{"compound": "Ta2Ag9Ni", "space_group": "P4/mmm", "system": "on the lattice of Ta2Pt9Ni", "method": "HISS", "remark": "doubtful", "largest on-site spin moment [Bohr magnetons]": 1.644}
{"compound": "B1 RbF", "system": "uniaxial [001] strain of -1%", "method": "vdW-DF-C09", "remark": "doubtful", "reciprocal of the direction-averaged inverse hole effective mass [mₑ]": 2.507}
{"compound": "Mg6S5Te", "space_group": "R3, No. 146", "method": "PET-OMat-S (machine-learned potential)", "lowest zone-centre optic mode frequency (negative when imaginary) [1/cm]": 66.81}
{"compound": "BeCaAsH", "space_group": "P3m1, No. 156", "method": "HSE06", "density ρ [g/cm^3]": 3.568, "nearest-neighbor distance averaged over all atoms [Å]": 1.875, "lattice parameter along the a axis [Å]": 3.868, "lattice constant c [Å]": 4.491, "average of the 3 shortest interatomic distances from the As site [Å]": 2.290}
{"compound": "ordered Sn0.5Si0.5N", "space_group": "Ima2, No. 46", "system": "at 20 gigapascals", "method": "r2SCAN", "atomic volume [A^3/atom]": 11}
{"compound": "AlOsNbMg", "space_group": "F-43m, No. 216", "method": "HSE06", "electron effective mass m* [mₑ]": 0.32}
{"compound": "C16H6Cl2N4", "space_group": "P21/c", "system": "at 1 GPa", "method": "rVV10", "lowest zone-centre optic mode frequency (negative when imaginary) [1/cm]": 22.72}
{"compound": "InGa2Al4N7", "space_group": "R3m", "method": "PBEsol", "atomic volume [A^3/atom]": 11}